DFT results

- Sr2Ir (Fm-3m): DFT-PBEsol mean atomic volume 30.1 Å3/atom
- RbZnSb (P6_3/mmc): DFT (LDA) mean atomic volume 31.0 Å3/atom